Calculated properties

a single Cu dopant replacing a host atom 2.3 Å under the Pd(111) surface was studied in rev-vdW-DF2 (remark: this method missed its lab check on pure metals), where its formation energy of substitutional Cu on the Pd site (referenced to the elemental solids) equals -0.29 eV and its seg. energy (ref. like site at depth 4.5 Å, negative favors this site) equals -0.04 eV. Within GGA-PBEsol, RP Sr4Zr3O10 (stress-free, space group P21/c, the ideal Ruddlesden-Popper cell's axes a ≤ b) (remark: the same calculation in PBEsol on the r2SCAN+rVV10 structure missed its lab check; the Ruddlesden-Popper cell can't hold tilts that may lower it) is found to have an optical dielectric constant ε_opt (E ∥ a) of 4.46, a bb component of the electronic dielectric tensor of 4.46 and an optical dielectric constant along the c axis of 4.41. Within ωB97M-V//ωB97X-D3(BJ), cleavage of free InH2⁺ into InH and H with the charge retained on the H fragment (remark: not checked against measurements) is found to have a reaction energy for dissociation at 0 K of 8.25 eV. Within r²SCAN on r²SCAN+rVV10 geometries, a free-standing (010) film of 4 cation layers cut from polar orthorhombic (Pca21) HfO2 (polar axis c, bare) (remark: not checked against measurements; it may have no barrier to the lower form; only metastable) is found to have a surface formation energy (mean of both faces) of 2.06 J m-2, a total energy relative to the bulk m-phase (P21/c) of 909.8 meV per cation and a magnitude of the vacuum-level offset between the two faces of 0.00 eV. A Ta atom (bonded to 5 Cl, and to Co and 3 Si of the surface) of intact adsorbed TaCl5 on pristine CoSi2(111) terminated by a complete Si–Co–Si triple layer (coverage 0.91 per nm²) was studied in r²SCAN+rVV10 (remark: at best metastable, as a reacted form is lower), where its shortest Ta–Cl bond length equals 2.28 Å, its maximum bond distance r_max(Ta–Cl) equals 2.61 Å, its Ta(adsorbate)-Co(surface) bond distance equals 2.58 Å, its minimum adsorbate–substrate bond length d(Ta–Si) equals 3.13 Å, its longest Ta–Si(surf) bond length equals 3.17 Å and its height above the topmost non-hydrogen atom of the adsorbate-free surface equals 2.2 Å. Within RPBE, the Cu(111)/Pt2Si(112) heterointerface (fcc Cu, I4/mmm Pt2Si) (listed from the bottom up, matched at 16:4 surface cells, strained by up to 2.4%, each crystal's close-packed rows turned from the last one's by 10°) (remark: the same calculation in r2SCAN missed its lab check; an idealized interface) is found to have a Wad (Pt2Si on Cu) of 1.77 J m-2. Within B2GP-PLYP-D3(BJ)//ωB97X-D3(BJ), the gas-phase dissociative ionization e⁻ + LaCp3 → LaCp2⁺ + Cp + 2 e⁻ (remark: not checked against measurements) is found to have a thermodynamic threshold (T = 0 K) of 9.02 eV. Within r²SCAN + T-matrix and Boltzmann transport, F on N's site in wurtzite GaN (P63mc) (charge +2, no free-carrier scattering, averaged over directions) (remark: this method missed its lab check on dopants that give free carriers; the defect's scattering is probably a little low) is found to have a threshold defect concentration (10% decrease in lattice thermal conductivity κ_lat, 300 K) of 5.3e+18 cm⁻³ and a threshold defect concentration (50% decrease in lattice thermal conductivity κ_lat, 300 K) of 9.3e+19 cm⁻³. The reaction RuO4 → RuO3* + O* at a full inhibitor layer of acetylacetone (enol) (bound by Hacac → C5H7O2* + ½ H2; 2.7 per nm²) on bare Cu(111) (1.48 nm² cell, gas at 10 Pa) was studied in transition-state theory on optB88-vdW//r²SCAN+rVV10 (remark: not checked against measurements; the inhibitors move aside, over an unknown barrier; with estimated vibrations), where its activation energy for reaction out of the adsorbed state from the Arrhenius equation at 250 °C equals 0.76 eV, its lg(k/s⁻¹) for the reaction starting from the adsorbed state, 250 °C equals 5.9, its common logarithm of the rate coefficient for the reverse process (per second) at 250 °C equals 11.4 and its log10(forward TOF / s⁻¹) at 250 °C, without the back reaction equals 4.2. Within ωB97M-V//ωB97X-D3(BJ), the gas-phase protolysis TiCpCl3 + HCOOH → Ti(HCOO)CpCl2 + HCl is found to have an Eckart tunnelling correction κ for the highest-energy TS at 100 °C of 1, an Eckart tunnelling correction κ for the highest-energy TS at 200 °C of 1, an Eckart tunnelling correction κ for the highest-energy TS at 300 °C of 1 and an Eckart tunnelling correction κ for the highest-energy TS at 400 °C of 1. The reaction [C4H12NSi]* + Mo(CO)6 → [C4H12NSi]Mo(CO)5* + CO at a full inhibitor layer of bis(dimethylamino)dimethylsilane (bound by SiMe2(NMe2)2 + H* → SiC4H12N* + C2H7N; 1.8 per nm²), less one molecule per cell, on a-Al2O3 with a surface OH coverage of 7.2 per nm² (1.11 nm² cell, gas at 10 Pa) was studied in transition-state theory on rev-vdW-DF2//r²SCAN+rVV10 (remark: not checked against measurements; one patch of a glass that a learned potential made; the slab has a lower form; with estimated vibrations), where its lg(k/s⁻¹) for the reaction starting from the adsorbed state, 250 °C equals -3.5. Si-O scission by HF with HOAc (aqueous, SiO2 modeled as the cluster SiF3-OSiH3) (3 further explicit waters, etchant at 1 mol/L, its parts already together, an alternative to the lowest path found, associative path) was studied in ωB97M-V/SMD//B3LYP-D4 (remark: this method missed its lab check), where its ΔG‡(25 °C, largest rise from reactants or any earlier minimum) equals 30.4 kJ/mol.